First-principles data

When Li8Be4Sn3Ge (P-43m) is calculated with DFT-LDA, the formation energy is -0.23 eV per atom.